First-principles data

When the gas-phase insertion AlF3 + SiHCl → Al(SiHClF)F2 is calculated with ωB97M-V//ωB97X-D3(BJ) (remark: this method missed its lab check on activation energies), the activation enthalpy at 298 K (from separated reactants, singlet path) is -70.3 kJ/mol.
When the gas-phase protolysis Mo(CH2CHCH2)Cp(CO)2 + (CH3)2NNH2 → Mo(CH3N(CH3)NH)Cp(CO)2 + CH3CHCH2 is calculated with PBE0-D3(BJ)//ωB97X-D3(BJ) (remark: the same calculation in ωB97M-V missed its lab check on activation energies), the activation enthalpy at 298 K (from separated reactants, singlet path) is 106.8 kJ/mol.
We ran PW6B95-D3(BJ)//ωB97X-D3(BJ) on the metathesis reaction WOF4 + SiH(CH3)3 → WH(O)F3 + SiF(CH3)3 in the gas phase (remark: not checked against measurements) and found that its activation enthalpy at 298 K (from separated reactants, singlet path) is 49.5 kJ/mol.
When the gas-phase protolysis Ti(N(CH3)2)3Cp + N2H4 → Ti(N(CH3)2)2(NH2NH)Cp + HN(CH3)2 is calculated with r2SCAN-D4//ωB97X-D3(BJ) (remark: the same calculation in ωB97M-V missed its lab check on activation energies), the activation enthalpy at 298 K (from separated reactants, singlet path) is 52.9 kJ/mol.
We ran PBE0-D3(BJ)//ωB97X-D3(BJ) on the gas-phase ligand exchange Ni(CH2CHCH2)Cp + SiH2I2 → NiCpI + SiH2ICH2CHCH2 (remark: not checked against measurements) and found that its activation enthalpy at 298 K (from separated reactants, triplet path) is 63.1 kJ/mol.
When the gas-phase abstraction IrH(CO)4 + NH2 → Ir(CO)4 + NH3 is calculated with r2SCAN-D4//ωB97X-D3(BJ) (remark: the same calculation in ωB97M-V missed its lab check on activation energies; strong spin-orbit coupling is left out), the activation enthalpy at 298 K (from separated reactants, doublet path) is -10.7 kJ/mol.
When GeCl2(OCH3)2 + CH3OH → GeCl(OCH3)3 + HCl (gas-phase protonolysis) is calculated with CCSD(T)//ωB97X-D3(BJ) (remark: the same calculation in ωB97M-V missed its lab check on activation energies; its basis overbinds saddles with such heavy atoms, so the barrier is probably too low), the activation enthalpy at 298 K (from separated reactants, singlet path) is 53.7 kJ/mol.